Calculated properties

HSE06 with spin–orbit coupling predicts that Zr₃N₄ (Pnma, no. 62) has a thermoelectric power of the undoped crystal at 900 K of 180 μV K⁻¹.
HSE06 with spin–orbit coupling gives SrZrSe₃ (Pnma, no. 62) a thermoelectric power of the undoped crystal at room temperature of 167 μV K⁻¹.
HSE06 with spin–orbit coupling predicts that Sc2GeTe4 (C2/m) has an undoped Seebeck coefficient along the second-best conducting direction at room temperature of -415 μV K⁻¹.
HSE06 with spin–orbit coupling gives BeGeAsP (I2₁2₁2₁, no. 24) a thermoelectric power of the undoped crystal at 600 K of 75 μV K⁻¹.
HSE06 with spin–orbit coupling gives CaP2 (P21/c) a thermoelectric power of the undoped crystal at 900 K of 14 μV K⁻¹.
HSE06 with spin–orbit coupling predicts that Cu2HgSiSe4 (I-42m) has a thermoelectric power of the undoped crystal at 600 K of -514 μV K⁻¹ and a thermoelectric power of the undoped crystal at 900 K of -343 μV K⁻¹.
HSE06 with spin–orbit coupling predicts that K₂P₃ (Fmmm, no. 69) has an intrinsic a-axis thermopower at 600 K of 396 μV K⁻¹, an intrinsic a-axis thermopower at 900 K of 298 μV K⁻¹, a Seebeck coefficient Sb of the undoped material at 600 K of 724 μV K⁻¹, a Seebeck coefficient Sb of the undoped material at 900 K of 571 μV K⁻¹, a Sc (undoped, 600 K) of -915 μV K⁻¹ and a Sc (undoped, 900 K) of -620 μV K⁻¹.
HSE06 with spin–orbit coupling gives ordered Ba₁.₅Sr₁.₅SbN (P6₃/mmc, no. 194) an intrinsic a-axis thermopower at 600 K of 91 μV K⁻¹ and an intrinsic a-axis thermopower at 900 K of -19 μV K⁻¹.
HSE06 with spin–orbit coupling predicts that Ba₂Ag₂ZnO₂Se₂ (Cmce, no. 64) has an intrinsic a-axis thermopower at 900 K of -1144 μV K⁻¹, a Seebeck coefficient Sb of the undoped material at 900 K of -480 μV K⁻¹ and a Sc (undoped, 900 K) of -478 μV K⁻¹.
HSE06 with spin–orbit coupling gives BiScS3 (P21/m) a thermoelectric power of the undoped crystal at 600 K of 66 μV K⁻¹.
HSE06 with spin–orbit coupling predicts that ordered In₀.₂₅Ga₀.₇₅N (P3m1, no. 156) has an intrinsic a-axis thermopower at 900 K of -668 μV K⁻¹ and a Sc (undoped, 900 K) of -1067 μV K⁻¹.
HSE06 with spin–orbit coupling gives TaSe₃ (P2₁/m, no. 11) a Seebeck coefficient α (undoped, direction of maximum σ, T = 900 K) of -5 μV K⁻¹ and an undoped Seebeck coefficient along the second-best conducting direction at 900 K of -29 μV K⁻¹.
r2SCAN with spin–orbit coupling predicts that InTe₂Se (P2₁/m, no. 11) (remark: The undoped crystal's own electrons and holes change the coefficient by 10 μV/K or more up to 10²¹ per cm³ at 300 K, up to 10²¹ at 600 K and up to 10²¹ at 900 K, and the second set's often at heavier doping and lower temperature too. Those values, of which some even have their sign reversed, hang on the overlap, and on giving electrons and holes the same relaxation time. r2SCAN can close a real gap) has an undoped Seebeck coefficient along the second-best conducting direction at 600 K of -1 μV K⁻¹ and an undoped Seebeck coefficient along the second-best conducting direction at 900 K of -1 μV K⁻¹.
r2SCAN with spin–orbit coupling gives P2TeSe6 (R3) (remark: The undoped crystal's own electrons and holes change the coefficient by 10 μV/K or more up to 10¹⁸ per cm³ at 900 K, and the second set's often at heavier doping and lower temperature too. Those values hang on the gap, and on giving electrons and holes the same relaxation time. r2SCAN usually makes a gap too narrow. HSE06 gives these bands a gap of 1.58 eV) a Sc (undoped, 600 K) of 44 μV K⁻¹.
HSE06 with spin–orbit coupling gives Mg2HgZn2Se5 (I-4m2) a thermoelectric power of the undoped crystal at 900 K of -748 μV K⁻¹.
r2SCAN with spin–orbit coupling gives HfTe₅ (Cmcm, no. 63) (remark: The undoped crystal's own electrons and holes change the coefficient by 10 μV/K or more up to 10¹⁹ per cm³ at 300 K, up to 10²⁰ at 600 K and up to 10²⁰ at 900 K, and the second set's often at heavier doping and lower temperature too. Those values, of which some even have their sign reversed, hang on the overlap, and on giving electrons and holes the same relaxation time. r2SCAN can close a real gap. HSE06 gives these bands a gap of 0.06 eV) an intrinsic a-axis thermopower at room temperature of -39 μV K⁻¹, an intrinsic a-axis thermopower at 600 K of -18 μV K⁻¹ and an intrinsic a-axis thermopower at 900 K of 1 μV K⁻¹.